{"formula": "amorphous multicomponent oxide with In, Ga and Zn cations in a mole ratio of 1:1:2", "case": "O atom (bonded to 2 Ga and 1 Zn at 1.80 to 2.07 Å), defect-free, quenched sample 2", "xc": "DFT (r2SCAN)", "remark": "such values missed their lab check; a learned potential made the glass", "quadrupole coupling C_Q of ¹⁷O [MHz]": 4.63, "field-gradient asymmetry η": 0.69}
{"formula": "tetragonal (P42/nmc) Hf0.5Zr0.5O2 with Si on 6.25% of the cation sites", "case": "clamped to the polar phase's (001) plane at -1% biaxial strain, in its own lowest orientation, one quasi-random Hf15Zr15Si2O64 cell", "xc": "DFT (PBEsol)", "remark": "the same calculation in r2SCAN+rVV10 missed its lab check; the monoclinic phase is strongly distorted; the tetragonal cell is distorted, and is tetragonal only on average", "energy relative to the monoclinic film [meV per formula unit]": 7.5}
{"formula": "single N atom on a pristine freestanding hexagonal SiO2 bilayer", "xc": "transition-state theory on rev-vdW-DF2 on r2SCAN+rVV10 geometries", "remark": "not checked against measurements; the atom probably desorbs more easily than it passes; rough, by a factor of ten or more; no tunnelling", "log10 of the rate of crossing the barrier through the sheet in s⁻¹ (from where it lands, 25 °C)": 5.8, "log10 of the rate of crossing the barrier through the sheet in s⁻¹ (from where it lands, 400 °C)": 8.7}
{"formula": "gaseous CuH(dmap)", "case": "name: (1-dimethylamino-2-propoxo)hydridocopper", "xc": "ωB97M-V without VV10//ωB97X-D3(BJ)", "dipole moment [D]": 4.46}
{"formula": "InGaZnO4", "sg": "P2/m", "case": "vacancy of Zn next to a vacancy of Zn, Ga and Zn ordered in rows, charge -1, spin 1/2, about C1 symmetry, nucleus: O with 1 O at 1.31 Å and 1 In at 2.27 Å, part of the defect and with the most spin", "xc": "r2SCAN on HSE06 geometries", "remark": "in a test radical the isotropic part was over 25% off the all-electron value", "isotropic ¹⁷O hyperfine coupling a [MHz]": -70.1, "axial ¹⁷O hyperfine coupling b (A∥ = a + 2b) [MHz]": -86.5}
{"formula": "formation of Al(CH3CH(CH2)CH3)2* and Me-amd* from Al(CH3CH(CH2)CH3)2(Me-amd)* on a NiAl(110) slab terminated by aluminum and nickel", "case": "Me-amd: N,N'-dimethylacetamidinate", "xc": "rev-vdW-DF2", "remark": "this method puts whole depositions too far uphill", "reaction energy (each species adsorbed separately) [eV]": -0.05}
{"formula": "amorphous In-Ga-Zn oxide (In:Ga:Zn = 2:3:1)", "case": "O atom (neighbours Ga at 1.86 Å (which has 4 O), Ga at 1.87 Å (4 O), Ga at 1.88 Å (3 O); 3.61 Å from the defect) at an O vacancy holding one H (charge 0; as H on metal; the missing O was bonded to 1 In, 1 Ga and 1 Zn; nearest metals In at 1.9 Å, Zn at 2.1 Å, Ga at 2.3 Å, In at 3.3 Å and In at 3.4 Å)", "xc": "DFT (r2SCAN)", "remark": "not checked against measurements; a learned potential made the glass; it may ionize in a larger cell; this form is never the stable one in HSE06", "isotropic ¹⁷O hyperfine coupling [MHz]": -53.3, "principal ¹⁷O hyperfine value (smallest in size) [MHz]": -45.3, "principal ¹⁷O hyperfine value (middle in size) [MHz]": -45.6, "principal ¹⁷O hyperfine value (largest in size) [MHz]": -69.0}
{"formula": "TiI4/W(110), clean surface", "case": "coverage 0.88 per nm², intact", "xc": "rev-vdW-DF2", "remark": "the same calculation in r2SCAN+rVV10 missed its lab check; partly dissociated, with a bond stretched by over 18%; at best metastable, as a reacted form is lower in r2SCAN+rVV10", "adsorption energy (negative if bound) [eV]": -5.45}
{"formula": "gas-phase reaction Hf(OMe)3(OiPr) → HfH(OMe)3 + Me2CO", "xc": "r2SCAN-D4//PBE0-D3(BJ)", "remark": "not checked against measurements; the saddle lies below the separated products", "activation enthalpy at 298 K (one step) [kJ/mol]": 175.0}
{"formula": "Si(100)-(2×1) with the dangling bond of every dimer atom saturated by one Cl", "case": "C atom (in C3H6O; bonded to O and 2 C, and to Si of the surface) of reacted acetone (inserted into a surface Si-Si bond), coverage 0.85 per nm²", "xc": "r2SCAN+rVV10", "remark": "other products may be lower", "bond length C-O [Å]": 1.45, "shortest bond length C-C [Å]": 1.51, "longest bond length C-C [Å]": 1.52, "bond length C-Si (to the surface) [Å]": 1.90, "height above the adsorbate-free surface's top heavy atom [Å]": -0.3}
{"formula": "Ni-terminated δ-Ni2Si(100) with Al substituted for one first-layer Ni atom", "case": "axes b < a < c", "xc": "RPBE on rescaled rev-vdW-DF2 geometries", "remark": "the same calculation in rev-vdW-DF2 missed its lab check on pure metals", "segregation energy (from the like site 4.4 Å deep, negative if this site is favored) [eV]": -0.75}
{"formula": "hydroxylated monoclinic HfO2(-111) surface with terminal and bridging OH densities of 2.3 and 2.3 nm⁻², respectively", "case": "reaction O-H* + MoF6 → O-MoF5* + HF (first ligand exchange), 1.31 nm² cell", "xc": "transition-state theory on RPBE//r2SCAN+rVV10", "remark": "r2SCAN+rVV10 missed its lab check on barriers; other bonds change too", "log10 of the rate constant of crossing the barrier in s⁻¹ (from the adsorbed state, 100 °C)": 10.9, "log10 of the rate constant of crossing the barrier in s⁻¹ (from the adsorbed state, 200 °C)": 11.5}
{"formula": "one He atom on free-standing pristine monolayer 1T-PtSe2", "xc": "transition-state theory on RPBE-D3(0) on r2SCAN+rVV10 geometries", "remark": "not checked against measurements; bonds of the sheet break open; rough, by a factor of ten or more; no tunnelling", "log10 of the rate of crossing the barrier through the sheet in s⁻¹ (per opening, from the gas at 1 bar, 25 °C)": -64.1, "log10 of the rate of crossing the barrier through the sheet in s⁻¹ (per opening, from the gas at 1 bar, 400 °C)": -24.7}
{"formula": "TaHF4* on Al-terminated Al3Ta(110)", "xc": "RPBE//rev-vdW-DF2", "remark": "the same calculation in rev-vdW-DF2 missed its lab check", "formation energy (against Ta(s), HF(g) and H2(g)) [eV]": -5.06}
{"formula": "OSG (SiCOH) with two methyl groups per three Si atoms (modeled as Si27C18O45H54)", "case": "one Kr atom, at one cell's lowest site, centred 3.06 Å from the nearest atom of the undisturbed glass, closest contact Kr to H 3.27 Å", "xc": "rev-vdW-DF2 on r2SCAN+rVV10 geometries", "remark": "not checked against measurements; the glass is a bond-switching model", "solution energy (from the free gas, negative if bound) [eV]": -0.24}
{"formula": "amorphous SiO2 with 4.1 OH per nm²", "case": "reaction O-[C5H13O2Si]* + MoCl5 → O-MoCl4* + [C5H13O2Si]Cl at a full inhibitor layer of trimethoxy(propyl)silane (bound by Si(nPr)(OMe)3 + H* → SiC5H13O2* + CH4O; 2.8 per nm²), 1.45 nm² cell", "xc": "rev-vdW-DF2//r2SCAN+rVV10", "remark": "not checked against measurements; one patch of a glass that a learned potential made; the separated products may be too high; the slab has a lower form", "reaction energy (from the separated reactants to the separated products) [eV]": -0.16}
{"formula": "an adlayer of NH2 on Si-terminated Mo5Si3(110)", "case": "1.01 nm² cell", "xc": "RPBE//rev-vdW-DF2", "remark": "not checked against measurements; the surface itself rearranges", "mean formation energy per adsorbate (9.9 per nm², against NH3(g) and H2(g)) [eV]": 0.04, "mean formation energy per adsorbate (11.9 per nm², against NH3(g) and H2(g)) [eV]": 0.19, "mean formation energy per adsorbate (13.9 per nm², against NH3(g) and H2(g)) [eV]": 0.39, "mean formation energy per adsorbate (15.9 per nm², against NH3(g) and H2(g)) [eV]": 0.69}
{"formula": "EtCpH adsorbed on Ni(111)", "case": "EtCpH: 1-ethylcyclopentadiene", "xc": "rev-vdW-DF2", "remark": "this method missed its lab check on binding energies", "harmonic free energy of adsorption at 10 Pa (200 °C) [eV]": -0.43, "harmonic free energy of adsorption at 10 Pa (300 °C) [eV]": -0.14, "harmonic free energy of adsorption at 10 Pa (400 °C) [eV]": 0.15}
{"formula": "bare Ir(111)", "case": "surface Ir atom (bonded to 9 Ir, and to C of the adsorbate; 0.1 Å above the adsorbate-free surface's top heavy atom) beside intact adsorbed hexafluoroacetylacetone (enol), coverage 0.98 per nm²", "xc": "PBEsol ΔSCF on r2SCAN+rVV10 geometries", "remark": "its lab check passed, but had no case like this", "core-level Ir 4f7/2 binding energy (from the Fermi level, calibrated to one measured line) [eV]": 60.46, "core-level Ir 4f7/2 binding-energy shift (relative to the substrate's own line) [eV]": -0.35}
{"formula": "polar orthorhombic (Pca21) Hf0.5Zr0.5O2 with Zn on 9.38% of the cation sites and compensating vacancies on 4.69% of the O sites", "case": "stress-free, one quasi-random Zr15Hf14Zn3O61 cell", "xc": "r2SCAN+rVV10", "effective coordination number of Zn": 4.9, "mean bond length of Zn [Å]": 2.076, "effective coordination number of Hf": 6.4, "mean bond length of Hf [Å]": 2.115, "effective coordination number of Zr": 6.6, "mean bond length of Zr [Å]": 2.139}
{"formula": "a shorted capacitor of tetragonal (P4mm) BaTiO3 (001) between Ir(001) electrodes", "case": "17 cation planes thick, ending in TiO2, fcc Ir strained to fit the film, abrupt single-domain model", "xc": "PBEsol with a finer k-mesh on r2SCAN+rVV10 geometries", "remark": "the same calculation in HSE06 missed its lab check; carriers spilled into the film in r2SCAN+rVV10, so barriers and fields reflect a pinned band edge, not the interface", "electron barrier (interface that the polarization points away from) [eV]": 0.24, "electron barrier (interface that the polarization points toward) [eV]": -0.25, "hole barrier (interface that the polarization points away from) [eV]": 1.57, "hole barrier (interface that the polarization points toward) [eV]": 2.05}
{"formula": "amorphous multicomponent oxide with In, Ga and Zn cations in a mole ratio of 1:2:1", "case": "O atom (neighbours Ga at 1.82 Å (which has 3 O), Ga at 1.91 Å (5 O), Zn at 1.94 Å (4 O); 3.12 Å from the defect) at an O vacancy (charge +1; the missing O was bonded to 1 In, 1 Ga and 1 Zn; nearest metals Ga at 1.9 Å, Zn at 2.3 Å, In at 2.5 Å, Ga at 3.2 Å and Zn at 3.2 Å)", "xc": "DFT (r2SCAN)", "remark": "a learned potential made the glass; this form is never the stable one in HSE06", "net s spin on the atom (in its PAW sphere) [electrons]": 0.007, "net p spin on the atom (in its PAW sphere) [electrons]": 0.039}
{"formula": "amorphous In-Zn oxide (In:Zn = 1:3)", "case": "Zn atom (bonded to 4 O at 1.89 to 2.11 Å), defect-free, quenched sample 2", "xc": "DFT (r2SCAN)", "remark": "such values missed their lab check; a learned potential made the glass", "quadrupole coupling C_Q of ⁶⁷Zn [MHz]": 27.6, "field-gradient asymmetry η": 0.85}
{"formula": "SiI4-adsorbed hydroxylated α-Al2O3 (0001) surface, 15.3 bridging OH groups/nm²", "case": "coverage 0.73 per nm², intact", "xc": "ωB97M-V//r2SCAN+rVV10", "remark": "not checked against measurements", "adsorption energy (negative if bound) [eV]": -0.68}
{"formula": "hexagonal MoTe2", "case": "chlorine atom occupying a tellurium lattice site", "xc": "hybrid DFT (HSE06)", "distance from the Cl atom to its nearest neighbour, Mo (charge 0) [Å]": 2.43, "displacement of the Cl atom from the lattice site (charge 0) [Å]": 0.26}
{"formula": "O(2×2)/Ru(0001) surface with hcp-site O at 1/4 ML coverage", "case": "N atom (bonded to 2 C and Ti; one of 2 alike) of intact adsorbed Ti(NMe2)4, coverage 0.99 per nm²", "xc": "PBEsol ΔSCF on r2SCAN+rVV10 geometries", "remark": "its lab check passed, but had no case like this", "core-level N 1s binding energy (from the Fermi level, calibrated to one measured line) [eV]": 398.24}
{"formula": "CH3NH adsorbed on Si-terminated HfSi(210) (axes b < c < a)", "xc": "rev-vdW-DF2", "remark": "this method missed its lab check", "formation energy (against CH4(g), NH3(g) and H2(g)) [eV]": 0.15}
{"formula": "hydrogen incorporated interstitially at a Σ = 5 symmetric tilt boundary ((310) boundary plane, [001] rotation axis) in RuAl with the CsCl structure", "case": "3.55 solute atoms per nm²", "xc": "r2SCAN + Landauer transport", "remark": "this method missed its lab check on pure metals' clean boundaries; may not be converged", "specific resistance added to the clean boundary's [fΩ m²]": -0.27, "specific resistance [fΩ m²]": 2.12, "mean electron reflection probability [%]": 73.4, "Landauer conductance per area [×10¹⁵ S/m²]": 0.3467}
{"formula": "the aqueous cleavage of the Si-C bond of Si(CH3)3-CH3 (a cluster model of a low-k organosilicate) by OH⁻", "case": "3 further explicit waters, etchant at 1 mol/L, direct path with no adduct", "xc": "ωB97M-V/SMD//B3LYP-D4", "remark": "this method missed its lab check; B3LYP-D4 and ωB97M-V disagree, so the saddle may be misplaced", "gas-phase electronic part of the Gibbs energy barrier at 25 °C [kJ/mol]": 61.7, "continuum solvation part of the Gibbs energy barrier at 25 °C [kJ/mol]": 43.4, "zero-point part of the Gibbs energy barrier at 25 °C [kJ/mol]": 9.9, "thermal enthalpy part of the Gibbs energy barrier at 25 °C [kJ/mol]": -2.6, "entropic (-TΔS) part of the Gibbs energy barrier at 25 °C [kJ/mol]": 58.7}
{"formula": "an isolated pair of neutral F and Al atoms", "case": "lowest electronic state found, spin-unrestricted", "xc": "scalar-relativistic r2SCAN", "net number of unpaired spins (0.125 Å apart)": 2, "net number of unpaired spins (0.15 Å apart)": 2, "net number of unpaired spins (0.2 Å apart)": 2, "net number of unpaired spins (0.25 Å apart)": 2, "net number of unpaired spins (0.3 Å apart)": 2, "net number of unpaired spins (0.35 Å apart)": 2}
{"formula": "the reaction RhH(PF3)4* → RhH(PF3)3* + PF3* on Si-terminated MnP-type RhSi(011) (axes b < a < c)", "xc": "harmonic transition-state theory on r2SCAN+rVV10//rev-vdW-DF2", "remark": "the same calculation in rev-vdW-DF2 missed its lab check on barriers", "log10 of the forward rate constant in s⁻¹ (200 °C)": 7.4, "log10 of the forward rate constant in s⁻¹ (300 °C)": 8.3, "log10 of the forward rate constant in s⁻¹ (400 °C)": 8.9, "log10 of the backward rate constant in s⁻¹ (300 °C, per site at unit coverages)": -14.0, "log10 of the reaction probability per collision from the gas (300 °C)": -2.6}
{"formula": "polar orthorhombic (Pca21) ZrO2 with Be on 3.12% of the cation sites and compensating vacancies on 1.56% of the O sites", "case": "(111) film at +2% biaxial strain, one quasi-random Zr31BeO63 cell", "xc": "DFT-LDA", "remark": "not checked against measurements", "lattice constant a [Å]": 5.251, "lattice constant b [Å]": 5.075, "lattice constant c [Å]": 5.047}